Crystal; Symmetry; System; Functional; Calculated bandgap energy [eV]
Fe2Co2Ni; I4mm; (110) surface, 6.9 Å film; BEEF-vdW; 0.00
PbSnS2; -; (10-10) film, about 8 Å thick ({211} on the underlying cubic axes), with Hg for the outermost Pb; LDA; 0.18
Pb6STe2Se3; C2/m; -; mTASK; 1.57
Zn2In3; -; (100) film, about 11 Å thick, with Ga for the outermost In; HSE06; 0.00
Pt4Ag; I4/m; (110) surface, 13.3 Å film; HSE06; 0.00
ZrTi2V2N5; I4/mmm; (110) face, 8.5 Å film; TM; 0.00
nickel(II) telluride; R3m; sheet, 3 layers; HSE06+D3(BJ); 0.00
YAuCuSi2; -; (100) film, about 10 Å thick, with Cd for the outermost Au; HSE06; 0.00
V4Mo5; I4/mmm; (110) face, 19.4 Å film; HSE06; 0.00
PtCuO2; R-3m; -; PBEsol+DMFT; 0.00
SrPt2CuSi2; P-3m1; -; HSE06; 0.00
LaRuNiAs2; P4/nmm; (100) surface, 6.4 Å film; PBEsol; 0.00
Au5CuBi4; I4; (110) face, 18.2 Å film; LDA; 0.00
Ca3Ga2Ge2; Immm; (010) face, 6.7 Å film; LDA; 0.00
HgZn3S3Se; R3m; (11-20) face, 5.9 Å film; HSE06; 2.73
SrSn2Te3; Pmc21; (110) face, 12.1 Å film; HSE06; 1.49